DFT results

CuGa2/Si(111) Schottky contact | r2SCAN with HSE06 band edges (remark: this method failed its lab check) | n-type Schottky barrier height: 0.70 eV | p-type Schottky barrier height: 0.42 eV
P4/mmm FePt(101) on R3m MoS2(0001) | r2SCAN+rVV10 with HSE06 band edges (remark: this method failed a lab check: a barrier's change between two metals on one substrate) | n-type Schottky barrier height: 0.51 eV | p-type Schottky barrier height: 0.90 eV
ZrSSe/MoSSe bilayer | r2SCAN+rVV10 | adhesion energy: 15.75 meV Å⁻² | interlayer distance d: 3.505 Å | interface dipole potential step: 0.091 eV
R-3m RbLuS2(10-14) deposited on F-43m BeS(110) | r2SCAN+rVV10 with HSE06 band edges | barrier height for holes going from RbLuS2 to BeS: 1.05 eV | barrier height for electrons going from BeS to RbLuS2: 0.21 eV